DFT results

1. monoclinic HfO2 (P21/c), C on O's site next to Si on Hf's site, charge +3, spin 1/2, on the O site with 3 Hf at a mean 2.08 Å, about C1 symmetry, nucleus: O with 1 Si at 1.75 Å and 3 Hf at 2.20 to 2.42 Å, 2.62 Å from the atom with the most spin: PBEsol on HSE06 geometries ¹⁷O isotropic hyperfine coupling constant -6.13 MHz, A_dip(¹⁷O) (A∥ = A_iso + 2A_dip) -2.83 MHz, ¹⁷O quadrupole coupling constant -2.41 MHz, ∫(ρ↑ − ρ↓) dV over the atom's Voronoi cell 0.018 electrons
2. sandwich of non-crystalline HfO₂ between TiN(001) slabs (oxygen content raised by 5.2 atoms per nm²), added F atom (bonded to 1 Ti at 1.92 Å and 1 Hf at 2.61 Å with an angle of 129°; 1.9 Å into the amorphous HfO2 from the electrode's outer plane) at F on O's site (1.9 Å into the amorphous HfO2 from the electrode's outer plane) in a stack: r2SCAN ΔSCF (remark: atoms' shifts narrowly missed their lab check; one small model of the interface; the stack has a lower, rebuilt form; the oxide's binding energies are probably too high) XPS binding energy of F 1s with respect to the Fermi level, calibrated to a single experimental line 684.06 eV
3. gas-phase dissociative ionization e⁻ + CoCp → Co⁺ + Cp + 2 e⁻: r2SCAN-D4//ωB97X-D3(BJ) (remark: not checked against measurements) 0 K thermochemical limit for the reaction 10.84 eV
4. the reaction cyclo[CH(SiH)CHCHCHCH]* → cyclo[CH(Si)CHCHCHCH]* + H* on Si-terminated C54-TiSi2(111): r2SCAN+rVV10//rev-vdW-DF2 (remark: the same calculation in rev-vdW-DF2 missed its lab check) activation barrier relative to the adsorbed reactant 0.47 eV
5. gaseous In(NiPr2), name: (diisopropylamido)indium: ωB97M-V//ωB97X-D3(BJ) (remark: not checked against measurements) adiabatic electron affinity EA_ad 0.05 eV
6. SiH3OC(CH3)(CHC(CH3)(O)) adsorbed on Sc/Si-terminated ScSi(010) (axes c < a < b): rev-vdW-DF2 (remark: this method missed its lab check on binding energies; the program warned about an electronic state; a lower, chelated state may have been missed) adsorption Gibbs free energy ΔG_ads(T, p) at T = 200 °C and p = 10 Pa, harmonic approximation -2.00 eV, adsorption Gibbs free energy ΔG_ads(T, p) at T = 300 °C and p = 10 Pa, harmonic approximation -1.67 eV, adsorption Gibbs free energy ΔG_ads(T, p) at T = 400 °C and p = 10 Pa, harmonic approximation -1.35 eV
7. InGaZnO₄ quenched into the amorphous state at 3 K ps⁻¹, In atom (neighbours O at 2.08, 2.08, 2.18, 2.18 and 2.25 Å; nearest metal Zn at 2.96 Å; 3.48 Å from the defect) at an O vacancy (charge +2; the missing O was bonded to 2 In and 1 Ga; nearest metals In at 2.5 Å, In at 2.6 Å, Ga at 2.6 Å, Ga at 3.2 Å and Zn at 3.2 Å): DFT-r2SCAN (remark: not checked against measurements; a learned potential made the glass; without the cell's charged background, about 0.2 eV higher per unit of positive charge; with the core hole its sign may differ) In 1s binding energy shift in the initial-state approximation, relative to the In mean in the pristine film 0.08 eV, In 1s binding energy shift in the initial-state approximation, relative to the same atom without the defect -0.42 eV
8. 2H-AlN, substitutional Mo impurity at the Al site, q = +1, S = 2/2, without phonon–carrier scattering, n_def = 1×10²⁰ cm⁻³: PBEsol (partly with r2SCAN force constants) + T-matrix and Boltzmann transport (remark: the same calculation in r2SCAN missed its lab check on dopants that give free carriers; leaves out scattering by the defect's spin or reorientation) mean rate of pure mass-difference scattering of phonons by defects at 2 THz 1.2 ns⁻¹, mean rate of pure mass-difference scattering of phonons by defects at 3 THz 9.4 ns⁻¹, mean rate of pure mass-difference scattering of phonons by defects at 4 THz 69 ns⁻¹, mean rate of pure mass-difference scattering of phonons by defects at 6 THz 140 ns⁻¹, mean rate of pure mass-difference scattering of phonons by defects at 8 THz 64 ns⁻¹, mean rate of pure mass-difference scattering of phonons by defects at 12 THz 60 ns⁻¹
9. NiAl (Pm3̄m), shear plane (110), shear direction [11̄1], remaining stresses zero: DFT-PBEsol shear stress based on instantaneous area at a shear strain γ of 21% 7.43 GPa, shear stress based on instantaneous area at a shear strain γ of 24.5% 8.25 GPa, shear stress based on instantaneous area at a shear strain γ of 28% 8.86 GPa, shear stress based on instantaneous area at a shear strain γ of 29.8% 9.14 GPa, shear stress based on instantaneous area at a shear strain γ of 31.5% 9.13 GPa, shear stress based on instantaneous area at a shear strain γ of 33.9% 9.25 GPa
10. wurtzite GaN (P6₃mc), substitutional Mo impurity at the Ga site, orientation-averaged, defect charge +1, spin moment 2 μB, concentration 1·10²⁰ cm⁻³, neglecting scattering by free electrons and holes: PBEsol (partly with r2SCAN force constants) + T-matrix and Boltzmann transport (remark: the same calculation in r2SCAN missed its lab check on dopants that give free carriers; the defect's scattering is probably a little low; leaves out scattering by the defect's spin or reorientation; from a small supercell, whose images affect the defect strongly) LTC at 300 K with the defect modelled solely by changes in interatomic force constants 148 W m-1 K-1
11. surface-hydroxylated (0001) α-Al₂O₃ (areal density of bridging OH = 15.3 nm⁻²), surface O atom (bonded to 2 Al, and to Si of the adsorbate; accepting an H bond from O; 0.1 Å above the adsorbate-free surface's top heavy atom) beside the adsorbed product of the step O-H* + SiH2(NEt2)2 → O-SiH2(NEt2)* + HNEt2, surface coverage 0.73 nm⁻²: r2SCAN+rVV10 (remark: the product may have lower forms) shortest O-Al bond distance 1.84 Å, maximum O–Al bond length 2.01 Å, bond length between surface O and adsorbate Si 1.63 Å, d(H···A) of the H-bond accepted from O 2.22 Å
12. surface reaction CH₂NH_ads → CH₂_ads + NH_ads on tetragonal WSi₂(112), Si termination: harmonic transition-state theory on optB88-vdW//rev-vdW-DF2 (remark: the same calculation in rev-vdW-DF2 missed its lab check on barriers) 200 °C forward rate constant, log10(k/s⁻¹) 0.2, 300 °C forward rate constant, log10(k/s⁻¹) 2.5, 400 °C forward rate constant, log10(k/s⁻¹) 4.1, log10 of the reactive sticking probability at 300 °C -0.1
13. otherwise H-covered Si(001)-2×1, reaction SiH2Cl2(g) → SiH2Cl* + Cl* (dissociative adsorption) at the two atoms of one dimer (bare Ge and bare Ge), 2.36 nm² cell: transition-state theory on rev-vdW-DF2//r2SCAN+rVV10 (remark: r2SCAN+rVV10 missed its lab check on barriers) common logarithm of the rate constant in s⁻¹ for the adsorbed reactant to cross the barrier at 800 °C 10.1, common logarithm of the rate constant in s⁻¹ for the adsorbed reactant to cross the barrier at 1000 °C 10.3
14. alpha-quartz SiO₂ (P3₂21), interstitial N, spin magnetic moments of 1 and 0 μB in charge states -2 and -3, respectively, metastable in charge state -3: DD-r2SCAN (remark: one charge is never the lowest (negative U); an unsure charge correction; one vibration describes it poorly; such values missed their lab check) Huang–Rhys S of the final charge state -2 after a vertical transition at the geometry of charge state -3 94, energy of the effective phonon mode at charge -2, 1D configuration coordinate for the -2/-3 transition 22 meV, Huang–Rhys S of the final charge state -3 after a vertical transition at the geometry of charge state -2 65, energy of the effective phonon mode at charge -3, 1D configuration coordinate for the -2/-3 transition 30 meV, FWHM at 0 K of the luminescence from hole capture by a centre of charge -3 0.55 eV
15. H₂(ads) on (Al,Sc)-terminated Al₃Sc(111) with H preadsorbed at 10.3 nm⁻², slab area 1.16 × 10⁻¹⁴ cm² per cell: rev-vdW-DF2 q_Bader(ads) -0.06 e, Δφ on adsorption -0.06 eV, top harmonic vibrational frequency of the adsorbed species 3776 cm⁻¹
16. amorphous Si₃N₄, surface groups: 4.3 NH₂/nm² + 4.3 NH/nm², reaction N-H* + Ru(EtCp)2 → N-Ru(EtCp)* + EtCpH (Ru(EtCp)2 = bis(ethylcyclopentadienyl)ruthenium) at a full inhibitor layer of butanoic acid (bound by nPrCOOH + NH2* → C4H7O2* + NH3; 4.3 per nm²), less one molecule per cell,, lateral cell area 1.16 nm², under 10 Pa of gas: transition-state theory on HSE06-D3(BJ)//r2SCAN+rVV10 (remark: not checked against measurements; an unconfirmed saddle; its edge-sharing tetrahedra may be unusually reactive; one patch of a glass that a learned potential made; the separated products may be too high; the slab has a lower form; with estimated vibrations) log10 of the net rate per site in s⁻¹ at 150 °C, for this reaction in the absence of competing ones -42.8, log10 of the net rate per site in s⁻¹ at 250 °C, for this reaction in the absence of competing ones -34.9, log10 of the net rate per site in s⁻¹ at 350 °C, for this reaction in the absence of competing ones -29.5